[SevenNet-l3i5+D3(BJ) (machine-learned potential)] Mg4Al6O12S (I-43m): frequency of the lowest Γ-point optical mode (negative values denote imaginary frequencies) = 148.5 cm^-1